DFT results

## HfO2 on SiO2 (both amorphous), O atom (bonded to 1 Si at 1.62 Å and 2 Hf at 2.20 to 2.22 Å; 2.5 Å from the defect's centre; 0.2 Å into the amorphous HfO2 from the interface) at an O vacancy with added F (charge -1; 1.6 Å into the amorphous HfO2 from the interface) in a stack
HSE06 ΔSCF results
remark: atoms' shifts narrowly missed their lab check; one small model of the interface; includes a wider rearrangement of the stack; atoms move off their sites
O 1s XPS peak shift toward higher binding energy from the average position inside the amorphous HfO2 before the defect is introduced: 0.29 eV